Calculated properties

Task: estimate the PBE0-D3(BJ) result for gaseous [Ga(NMe2)]2.
Answer: Ga-L bond length (L bound through N) 2.135 Å, intrinsic atomic orbital charge on the central Ga 0.29 e, QTAIM atomic charge q(Ga) at the central atom 0.61 e and central atom–central atom distance 3.218 Å

Task: estimate the ωB97M-V//ωB97X-D3(BJ) result for the gas-phase ion-pair formation e⁻ + Hf(NEt2)4 → Hf(NEt2)3⁺ (rearranged) + NEt2⁻ + e⁻ (remark: not checked against measurements).
Answer: thermodynamic energy threshold E_thr at 0 K 8.09 eV

Task: estimate the r2SCAN ΔSCF on r2SCAN+rVV10 geometries result for a C atom (in C8H11O2Si; bonded to 2 C and Si) of the adsorbed product of the step O-H* + SiPh(OMe)3 → O-SiPh(OMe)2* + MeOH on hydroxylated monoclinic HfO2(-111) surface (2.3 terminal OH/nm², 2.3 bridging OH/nm²) (coverage 0.76 per nm²) (remark: not checked against measurements; the product may have lower forms).
Answer: core-level C 1s binding-energy shift (relative to C bonded to 2 C and Si in gaseous SiPh(OMe)3) -0.93 eV, initial-state part of the C 1s shift (relative to C bonded to 2 C and Si in gaseous SiPh(OMe)3) -0.01 eV and final-state (screening) part of the C 1s shift (relative to C bonded to 2 C and Si in gaseous SiPh(OMe)3) -0.92 eV

Task: estimate the r2SCAN ΔSCF on r2SCAN+rVV10 geometries result for an O atom (bonded to C and Al, and to Ru of the surface) of intact adsorbed AlMe2(OiPr) on adsorbate-free Ru(0001) (coverage 0.99 per nm²) (remark: not checked against measurements; at best metastable, as a reacted form is lower).
Answer: core-level O 1s binding-energy shift (relative to O bonded to C and Al in gaseous AlMe2(OiPr), after adding the adsorbate-free surface's work function) -0.34 eV, initial-state part of the O 1s shift (relative to O bonded to C and Al in gaseous AlMe2(OiPr), after adding the adsorbate-free surface's work function) 2.31 eV and final-state (screening) part of the O 1s shift (relative to O bonded to C and Al in gaseous AlMe2(OiPr), after adding the adsorbate-free surface's work function) -2.65 eV

Q: What does HSE06 (partly with r2SCAN force constants) + T-matrix and Boltzmann transport give for Cr on In's site in bixbyite In2O3 (Ia-3) (C2-symmetric In site, charge +1, 2 unpaired electrons, no free-carrier scattering, 1e20 defects/cm³) (remark: the same calculation in r2SCAN missed its lab check on dopants that give free carriers; the defect's scattering is probably a little low; leaves out scattering by the defect's spin or reorientation)?
A: The lattice thermal conductivity at 300 K with defect scattering from force-constant changes only is 12.1 W m⁻¹ K⁻¹.

Task: estimate the r2SCAN result for an O atom (bonded to 3 Ga; 3.59 Å from the defect) at an O vacancy (charge 0; the missing O was bonded to 3 Ga; nearest metals Ga at 1.4 Å, Ga at 1.5 Å, Ga at 2.1 Å, Ga at 3.2 Å and Ga at 3.3 Å) in a-Ga-Zn-O (cation ratio Ga:Zn = 5:1) (remark: not checked against measurements; a learned potential made the glass; with the core hole its sign may differ).
Answer: initial-state O 1s binding energy relative to the average for oxygen in the defect-free film 0.67 eV and initial-state O 1s core-level binding energy shift relative to the same atom in the defect-free structure 0.38 eV

Q: What does r2SCAN+rVV10 give for TiCl4 on H-terminated diamond(100)-(2×1), one H per dimer atom (coverage 0.99 per nm², intact) (remark: the gap nearly closes, so it's sensitive to the cell and method)?
A: The distortion energy of the surface on adsorption is 0.00 eV, the ΔE_def of the adsorbate is 0.00 eV, the adsorbate-surface interaction energy E_int at the adsorbed geometry is -0.38 eV, the nonlocal correlation contribution to the adsorption energy (dispersion) is -0.31 eV, the zero-point vibrational energy difference upon adsorption is 0.01 eV and the harmonic wavenumber of the highest-frequency adsorbate mode is 504 cm⁻¹.

Q: What does r2SCAN give for the Σ19 (532)[-111] symmetric tilt grain boundary in CsCl-type NiAl (remark: may depend on the cell's size)?
A: The shortest Al-Al contact is 2.59 Å, the closest Al-Ni approach is 2.33 Å and the shortest Ni-Ni contact is 2.50 Å.

Task: estimate the transition-state theory on r2SCAN+rVV10 result for the reaction O-H* + MoCl5 → O-MoCl4* + HCl at a full inhibitor layer of butanoic acid (bound by nPrCOOH + OH* → C4H7O2* + H2O; 3.4 per nm²) on amorphous SiO2 with 4.1×10¹⁴ OH/cm² (1.45 nm² cell, gas at 10 Pa) (remark: not checked against measurements; an unconfirmed saddle; one patch of a glass that a learned potential made; the separated products may be too high; the slab has a lower form; with estimated vibrations).
Answer: log10 of the net rate per site in s⁻¹ at 250 °C, ignoring competing reactions -15.8, log10 of the net rate per site in s⁻¹ at 400 °C, ignoring competing reactions -12.4 and log10 of the net rate per site in s⁻¹ at 550 °C, ignoring competing reactions -10.2

Q: What does r2SCAN+rVV10 give for a loss peak (mostly the O-H stretch of OH bonded to two Zr; the lower in wavenumber of 2 such) in the infrared difference spectrum (after less before, reacting groups only, field normal to the surface, 20 cm-1 line width) of the step O-H* + MoO2Cl2 → O-MoO2Cl* + HCl on hydroxylated monoclinic ZrO2(-111), with 4.5 bridging OH per nm² (1.3 nm² cell) (remark: not checked against measurements; the product may have lower forms)?
A: The IR int. loss (normalized per cell, height-matched single line) is 5.0 km/mol.

Q: What does HSE06 give for a vacancy of Y in cubic Y2O3 (Ia-3) (charge +2, spin 3/2, on the Y site with 6 O at a mean 2.28 Å, about C2 symmetry, nucleus: Y with 6 O at 2.22 to 2.32 Å, 2.29 Å from the atom with the most spin, mean of 2 alike) (remark: the state is in doubt; the ground state is unsure; the isotropic part lacks core polarization)?
A: The isotropic part of the ⁸⁹Y hyperfine tensor is 2.20 MHz and the Y-89 axial HFCC b (A∥ = a_iso + 2b) is 0.08 MHz.

Q: What does r2SCAN give for a Zn atom (bonded to 5 O; 3.44 Å from the defect) at an O vacancy (charge 0; the missing O was bonded to 2 In and 1 Zn; nearest metals In at 1.8 Å, In at 1.8 Å, Zn at 2.9 Å, Zn at 3.4 Å and Ga at 3.6 Å) in amorphous InGaZnO4 (a-InGaZnO4) (remark: not checked against measurements; a learned potential made the glass; with the core hole its sign may differ)?
A: The initial-state Zn 1s binding energy relative to the average for zinc in the defect-free film is -0.68 eV and the initial-state Zn 1s core-level binding energy shift relative to the same atom in the defect-free structure is 0.49 eV.

Task: estimate the HSE06 result for Si on B's site beside a vacancy of N in free-standing monolayer h-BN (remark: the conduction band edge is a weakly bound state; such values missed their lab check).
Answer: trap depth E_c − E_t (+2/+1) 6.79 eV, trap depth E_c − E_t (+1/0) 4.63 eV and trap depth E_c − E_t (0/−1) 0.80 eV

Task: estimate the ωB97X-D3(BJ) result for gaseous ZnH(SMe)⁺ (doublet, cation of: hydrido(methanethiolato)zinc).
Answer: Zn Hirshfeld charge 0.58 e, Hirshfeld charge on the terminal H atom bonded to the central Zn -0.07 e, Hirshfeld charge on the methanethiolato ligand 0.49 e, Zn Hirshfeld spin population 0.04, net Hirshfeld spin population at the lone H ligand of the central Zn -0.01 and Hirshfeld spin population on the methanethiolato ligand 0.97

Task: estimate the r2SCAN result for an O atom (bonded to 2 Ga and 2 Zn; 3.77 Å from the defect) at interstitial H (charge +1; as a hydroxyl; nearest metals Ga at 2.5 Å, Ga at 2.6 Å, In at 2.9 Å, In at 3.3 Å and Zn at 3.5 Å) in a-In–Ga–Zn–O with cation ratio In:Ga:Zn = 1:3:2 (remark: not checked against measurements; a learned potential made the glass; without the cell's charged background, about 0.2 eV higher per unit of positive charge; with the core hole its sign may differ).
Answer: initial-state O 1s binding energy relative to the average for oxygen in the defect-free film 0.29 eV and initial-state O 1s core-level binding energy shift relative to the same atom in the defect-free structure 0.17 eV

Q: What does r2SCAN give for Ga on P's site in zinc-blende InP (F-43m) (net spin 1 μB at charge -1 and 0 μB at charge -2) (remark: such values missed their lab check)?
A: The PL band width W(0 K) for hole capture by the -2 state is 0.13 eV.

Task: estimate the HSE06 on r2SCAN geometries result for an H atom (of a hydroxyl; nearest O at 1.002 and 1.64 Å; its O has In at 2.12 Å (which has 6 O), In at 2.27 Å (5 O), In at 2.31 Å (6 O)) at interstitial H (charge +1; as a hydroxyl; nearest metals In at 2.7 Å, In at 2.7 Å, In at 2.8 Å, In at 2.8 Å and In at 2.9 Å) in amorphous In-Ga-Zn oxide (In:Ga:Zn = 10:1:1) (remark: such values missed their lab check, which had only other elements; a learned potential made the glass).
Answer: ²H quadrupole coupling constant C_Q 0.188 MHz and quadrupolar asymmetry parameter η_Q 0.02

Q: What does RPBE//rev-vdW-DF2 give for CH3CH2C(O)CHCHCCH* + O* -> CH3CHC(O)CHCHCCH* + OH* on Mo (110) (remark: not checked against measurements)?
A: The surface reaction energy ΔE, each adsorbate in its own cell is 1.01 eV.

Task: estimate the DD-RSH-CAM result for Sb on Ti's site in cubic SrTiO3 (Pm-3m) (remark: this method missed its lab check on levels).
Answer: PL band width W(300 K) for hole capture by the 0 state 0.74 eV

Task: estimate the r2SCAN+rVV10//rev-vdW-DF2 result for the reaction SiCl2CH2CHCH2* → CH2CHCH2* + SiCl2* on Si-terminated PtSi(011) (axes b < a < c) (remark: the same calculation in rev-vdW-DF2 missed its lab check).
Answer: reaction barrier measured from the adsorbed reactant 1.33 eV

Q: What does r2SCAN give for interstitial H in amorphous In-Zn oxide (In:Zn = 2:1) (168-atom sample no. 8, Fermi level at the conduction band minimum, against ½H2) (remark: a learned potential made the glass; the activation energy is too high, to judge by measurements; corrected for the glass's own relaxation)?
A: The combined formation (lowest) and long-range migration energy, E_f + E_b, in the +1 charge state is -0.38 eV.

Q: What does transition-state theory on r2SCAN+rVV10 give for the reaction MoCl5 → MoCl4* + Cl* at a full inhibitor layer of ethanol (bound by EtOH + OH* → C2H5O* + H2O; 4.1 per nm²) on amorphous TiO2 with 4.1×10¹⁴ OH/cm² (1.46 nm² cell, gas at 10 Pa) (remark: not checked against measurements; from a constrained structure, not a true saddle; one patch of a glass that a learned potential made; the top lies beyond the product, and no barrier on the way was located; with estimated vibrations)?
A: The log10 of the attempt frequency for reaction from the adsorbed state in s⁻¹ at 400 °C is 13.2.

Task: estimate the r2SCAN+rVV10 result for the reaction Si-H + NH3 → Si-NH2 + H2 of one molecule with one Si-H bond in hydrogenated amorphous silicon carbide (SiC:H) with 42% H (modelled as Si40C44H60) (at one 1.5 Å bond picked for a low product, with the attacked Si bonded to 1 H and 3 C, and the leaving H to 1 Si, in the product) (remark: the glass is a bond-switching model).
Answer: partial charge of the attacked silicon from Bader analysis 2.85 e and net Bader charge on the reacting molecule's N -1.63 e

Task: estimate the scalar-relativistic LDA result for a single gas-phase pair of neutral Al and Te atoms (lowest electronic state found, relative to the separate atoms) (remark: not checked against measurements).
Answer: V(r = 1.8 Å) 0.703 eV, V(r = 2 Å) -2.561 eV and V(r = 2.2 Å) -3.783 eV